Computed values

We ran HSE06 with spin-orbit coupling where it matters, at 300 K on GaAlP2 [P-4m2] and found that its electron density-of-states effective mass (HSE06) is 1.02 m0. When a Zn contact on GaAs(001) is calculated with r²SCAN with HSE06 band edges (remark: this method failed a lab check: a barrier's change between two contacts on one III–V crystal; this method failed a lab check: a barrier's change between two nitrides or other such compounds on Si or Ge), the electron barrier height is 0.673 eV and the hole barrier height is 0.553 eV. As measured, Zn on GaAs has a Schottky barrier for electrons of 0.81 eV (film, 1e+16 carriers per cm³, MOCVD-grown GaAs, metal deposited in UHV, I-V) and a Schottky barrier for holes of 0.63 eV (p-type, before Zn penetrates native oxide layer). We ran r²SCAN+rVV10 with HSE06 band edges on F-43m GaSb(100) on Pnma MoO3(100) and found that its band offset VBM(GaSb) − VBM(MoO<sub>3</sub>) is 3.12 eV and its band offset CBM(GaSb) − CBM(MoO<sub>3</sub>) is 0.530 eV. We ran r²SCAN+rVV10 on Fm-3m CoSi2(110) on Immm Li2PdO2(001) (remark: this method failed a lab check: work of separation) and found that its W<sub>sep</sub> is 0.686 J/m2. We ran r²SCAN+rVV10 on orthorhombic SiSe<sub>2</sub>(010) on an orthorhombic PbZrO<sub>3</sub>(001) substrate and found that its W<sub>sep</sub> is 0.401 J/m2, its shortest distance across the interface is 3.08 angstrom and its interfacial dipole energy is -0.642 eV. We ran r2SCAN on Co<sub>2</sub>CuGe<sub>2</sub> [No. 187] and found that its E<sub>f</sub> is 0.13 eV per atom. When hexagonal NbSe<sub>2</sub>(0001) on an InSe(0001) (P6<sub>3</sub>/mmc) substrate is calculated with r²SCAN+rVV10 (remark: this method failed a lab check: work of separation), the W<sub>sep</sub> is 0.273 J/m2. When Cmcm YSi(010) on P-4m2 AlInAs2(100) [zincblende (110)] is calculated with r²SCAN+rVV10 (remark: this method failed a lab check: work of separation), the W<sub>sep</sub> is 1.50 J/m2.